Al4 cluster adsorbed on clean GaN(10-10), lowest-energy isomer identified, without surface reaction by rev-vdW-DF2 (remark: the same calculation in r2SCAN+rVV10 missed its lab check; the program warned about an electronic state) => per-atom dissociation energy of the supported cluster into isolated adatoms 0.54 eV, detachment energy of one atom to an isolated adatom 1.00 eV, per-atom energy with the bulk metal as zero -0.09 eV, cluster binding energy per atom with respect to atoms in vacuum (> 0 if bound) 3.44 eV, fragmentation energy into adsorbed clusters of 2 and 2 atoms 0.94 eV
amorphous Si3N4, surface groups: 4.3 NH2/nm² + 4.3 NH/nm², reaction [C5H9O2]* + Ru(tmm)(CO)3 → [C5H9O2]Ru(tmm)(CO)2* + CO (Ru(tmm)(CO)3 = tricarbonyl(trimethylenemethane)ruthenium) at a full inhibitor layer of pivalic acid (bound by tBuCOOH + NH2* → C5H9O2* + NH3; 3.4 per nm²), less one molecule per cell,, at a gas pressure of 10 Pa, in a 1.16 nm² simulation cell by transition-state theory on HSE06-D3(BJ)//r2SCAN+rVV10 (remark: not checked against measurements; its edge-sharing tetrahedra may be unusually reactive; one patch of a glass that a learned potential made; the slab has a lower form; with estimated vibrations) => common logarithm of the net per-site reaction rate in s⁻¹ at 150 °C, competition from other reactions ignored -15.0, common logarithm of the net per-site reaction rate in s⁻¹ at 250 °C, competition from other reactions ignored -12.2, common logarithm of the net per-site reaction rate in s⁻¹ at 350 °C, competition from other reactions ignored -10.2
otherwise H-covered Si(001)-2×1 with unrebonded SB steps, reaction Cl* + H* → HCl(g) (recombinative desorption) at two neighbouring atoms of a step's edge (Si-Cl and Ge-H), 4.73 nm² cell by RPBE//r2SCAN+rVV10 (remark: not checked against measurements; a state with two lone dangling bonds may have a lower, spin-polarized form; its electronic state is in doubt) => net reaction energy to the desorbed, separated products 2.23 eV
HfSiO4 (space group I41/amd), Si on Hf's site, charge -1, spin 1/2, about C1 symmetry, nucleus: O with 1 Si at 1.61 Å and 1 Hf at 2.02 Å, 2.52 Å from the atom with the most spin by DD-PBE0 on HSE06 geometries => ¹⁷O Fermi contact term -21.5 MHz, ¹⁷O dipolar hyperfine coupling T (A∥ = a_iso + 2T) -4.71 MHz, ¹⁷O quadrupolar coupling constant C_Q -3.40 MHz, atomic spin population (Voronoi partitioning) 0.035 electrons
amorphous In-Ga-Zn-O (In:Ga:Zn = 1:3:6), Zn atom (neighbours O at 1.85, 1.88 and 1.92 Å; nearest metal Zn at 2.89 Å; 4.51 Å from the defect) at an O vacancy (charge +1; the missing O was bonded to 2 Ga and 1 Zn; nearest metals Ga at 1.7 Å, Ga at 1.7 Å, Zn at 2.0 Å, Zn at 3.1 Å and Zn at 3.5 Å) by DFT (r2SCAN) (remark: not checked against measurements; a learned potential made the glass; the isotropic part lacks core polarization; this form is never the stable one in HSE06) => A_iso(⁶⁷Zn) 16.3 MHz, ⁶⁷Zn hyperfine tensor eigenvalue closest to zero 15.5 MHz, ⁶⁷Zn hyperfine principal value (intermediate in magnitude) 16.0 MHz, ⁶⁷Zn HFC tensor principal value of greatest magnitude 17.5 MHz
gas-phase reaction PH2(iBu) → PH3 + Me2C=CH2 by PBE0-D3(BJ) => size of the imaginary frequency along the reaction coordinate at the transition state 1341 1/cm, transition-state C-H bond length (bond being broken) 1.395 angstrom, transition-state P-C bond length (bond being broken) 2.438 angstrom, d_TS(P-H), forming bond 1.665 angstrom
O + O system (two neutral atoms in free space), head-on impact, CM-frame energies, lowest electronic state obtained by scalar-relativistic ωB97M-V (remark: not checked against measurements; the basis may hold a barely bound electron too tightly) => minimum interatomic separation R_min in a collision at 30 eV 0.723 angstrom
InGaZnO4 (space group P2/m), interstitial Ga, with its cations ordered, net spin 1 μB at charge +2 and 0 μB at charge +1, in a metastable form at charge +2 by HSE06 + one-dimensional multiphonon theory (remark: one charge is never the lowest (negative U); the same atoms are lower as another defect; near or past the s-wave limit, so it only shows fast capture; such values missed their lab check badly, and real capture can be far faster) => direct multiphonon electron capture cross-section at 300 K, charge state +2 4.7e-12 cm², direct multiphonon electron capture cross-section at 150 K, charge state +2 1e-11 cm², direct multiphonon electron capture cross-section at 450 K, charge state +2 2.9e-12 cm², C_n (300 K, direct multiphonon capture, defect charge q = +2 before capture) 0.00011 cm³/s, E_a of the electron capture cross section around 300 K, defect initially in charge state +2 -0.03 eV
gaseous FeCl(CO)2, name: dicarbonylchloroiron by CCSD(T)//ωB97X-D3(BJ) (remark: not checked against measurements) => negative-ion vertical detachment energy 2.58 eV
hydroxylated α-cristobalite SiO2(101) (single silanols, 4.9 OH/nm²), surface O atom (bonded to Si, and to Hf of the adsorbate; 0.1 Å above the adsorbate-free surface's top heavy atom) beside the adsorbed product of the step O-Hf(MeCp)2(OMe)* + H2O → O-Hf(MeCp)2(OH)* + MeOH (earlier: Hf(MeCp)2Me(OMe) binds at O-H and loses Me as CH4), surface coverage 0.61 nm⁻² by PBEsol ΔSCF on r2SCAN+rVV10 geometries (remark: its lab check passed, but had no case like this; the product may have lower forms) => O 1s BE (vs. E_vac of the adsorbate-free surface, one-point calibration to experiment) 536.55 eV, O 1s BE shift from the substrate signal -1.39 eV
MoPt (space group Pmma) by hybrid DFT (HSE06) (remark: not checked against measurements) => ρλ along the a axis at constant λ 9.55 ×10⁻¹⁶ Ω m², (ρ₀λ)_b, constant mean free path 7.91 ×10⁻¹⁶ Ω m², resistivity–mean free path product for transport along c, constant-λ approximation 25.2 ×10⁻¹⁶ Ω m², direction-averaged ρ₀λ product (constant mean free path approximation) 11.1 ×10⁻¹⁶ Ω m²
amorphous TiO2 with 4.1 OH per 100 Å² of surface, tricarbonyl(trimethylenemethane)ruthenium adsorbed on a full inhibitor layer of (dimethylamino)trimethylsilane (bound by SiMe3(NMe2) + H* → SiC3H9* + C2H7N; 3.4 per nm²), less one molecule per cell,, 1.46 nm² surface unit cell by transition-state theory on HSE06-D3(BJ)//r2SCAN+rVV10 (remark: not checked against measurements; one patch of a glass that a learned potential made; with estimated vibrations) => molecular desorption activation energy from the local Arrhenius slope at 250 °C 0.56 eV, lg(k_des/s⁻¹), molecular desorption, T = 150 °C 10.9, lg(k_des/s⁻¹), molecular desorption, T = 250 °C 12.2, lg(k_des/s⁻¹), molecular desorption, T = 350 °C 13.0
amorphous In-Ga-Zn oxide (In:Ga:Zn = 2:1:2), O atom (neighbours Ga at 1.83 Å (which has 4 O), Ga at 1.86 Å (3 O), Zn at 1.93 Å (4 O); 2.71 Å from the defect) at an O vacancy (charge 0; the missing O was bonded to 3 In and 1 Ga; nearest metals Ga at 1.8 Å, In at 2.0 Å, In at 2.4 Å, In at 2.5 Å and Ga at 3.5 Å) by DFT (r2SCAN) (remark: not checked against measurements; a learned potential made the glass; with the core hole its sign may differ) => O 1s XPS binding energy shift (initial-state approximation) referenced to the mean of all O sites in the defect-free film 0.42 eV, initial-state contribution to the O 1s binding energy shift, referenced to the same atom with no defect present 0.53 eV
gas-phase dissociative electron attachment e⁻ + HfF4(SMe2) → HfF4⁻ + Me2S by B2GP-PLYP-D3(BJ)//ωB97X-D3(BJ) (remark: not checked against measurements) => 0 K thermochemical threshold energy 0.45 eV
Ce-doped tetragonal ZrO2 (P42/nmc) with 3.12% of the cation sites substituted, cell and ions relaxed to zero stress, single Zr31CeO64 SQS cell by hybrid DFT (HSE06) (remark: the same calculation in r2SCAN+rVV10 missed its lab check) => mean static dielectric constant at fixed strain 52.1, lowest eigenvalue of the clamped static dielectric tensor 18.8, intermediate principal static dielectric constant (strain-clamped) 68.8, largest principal static ε_r at constant strain 68.8
decomposition of adsorbed CH3NC(CH3)(O)NCH3 to adsorbed CH3NC(CH3)O and adsorbed CH3N on the Ru(10-15) surface by optB88-vdW//rev-vdW-DF2 (remark: not checked against measurements) => reaction energy E_rxn, non-interacting separate adsorbates -1.47 eV
Ir(111) (clean surface), Cl atom (in Cl2In; bonded to In) of reacted InCl3 (split into Cl2In (on Ir) and Cl (on Ir)), surface coverage 0.98 nm⁻² by r2SCAN+rVV10 (remark: other products may be lower) => length of the Cl–In bond 2.31 angstrom, height relative to the topmost heavy atom of the surface before adsorption 4.5 angstrom
amorphous HfO2 with 6.7 OH per nm², reaction O-H* + AlEt3 → O-AlEt2* + C2H6 (first ligand exchange), 1.19 nm² cell by transition-state theory on HSE06-D3(BJ)//r2SCAN+rVV10 (remark: r2SCAN+rVV10 missed its lab check on barriers; one patch of a glass that a learned potential made) => lg(k/s⁻¹), adsorbed state → TS, at 100 °C 5.6, lg(k/s⁻¹), adsorbed state → TS, at 200 °C 7.0, lg(k/s⁻¹), adsorbed state → TS, at 300 °C 7.8, lg(k/s⁻¹), adsorbed state → TS, at 400 °C 8.4
N-for-O substitution in amorphous In-Ga oxide with 1 In to every 5 Ga, O site with Ga nearest neighbors at 1.89, 1.93, 2.06 and 2.28 Å before doping, E_C − E_F = 0, energies referred to ½N2 and ½O2 by HISS (remark: a learned potential made the glass; not checked against measurements, and a related check on crystals missed; one site in one model; includes a lasting rearrangement of the glass) => E_f (q = +1) 7.30 eV
Cu3AsS4 (space group P-43m), r2SCAN-optimized geometry by r2SCAN + SOC => mean Fermi velocity v_F 3.84 ×10⁵ m/s
one Ga atom on a free-standing pristine SnS2 monolayer with the octahedral 1T structure by RPBE on r2SCAN+rVV10 geometries (remark: not checked against measurements) => through-plane migration barrier across the sheet from the deepest site 3.53 eV
parallel bilayer of H-MoTe2 in AbA AbA stacking, ε_xx = ε_yy = -2%, atomic planes listed from the bottom, A/B/C for anions and a/b/c for cations by DFT (LDA) (remark: not checked against measurements) => ΔE relative to AbA BcB stacking 80.06 meV per unit cell, vertical distance between the nearest atomic planes of adjacent layers 4.208 angstrom
θ-TaN(0001), with a full layer of NH in the places of the next N, H2 adsorbed, 0.89 nm² surface unit cell by rev-vdW-DF2//r2SCAN+rVV10 (remark: not checked against measurements; its electronic state is in doubt) => molecular ΔE_ads (negative for binding) -0.05 eV
ZrO2 in the polar orthorhombic Pca2_1 structure doped with Ge at 6.25% of cation sites and containing uncompensated O vacancies at 1.56% of O sites, zero stress, single Zr30Ge2O63 SQS, homogeneous polarization switching via Pbcm, O ions crossing the cation planes by DFT-PBEsol (remark: not checked against measurements) => ferroelectric switching barrier 132.0 meV per formula unit, E_reversed − E_initial (dopants fixed in place) 3.8 meV per formula unit, spontaneous polarization P_s (half the switched charge along c) 71.5 μC/cm2